{"formula": "wurtzite Al0.67Sc0.33N with 12.5% Lu on the cation sublattice", "case": "fully relaxed, single Al26Sc16Lu6N48 SQS", "xc": "HSE", "longitudinal sound velocity v33^D [km s⁻¹]": 7.31}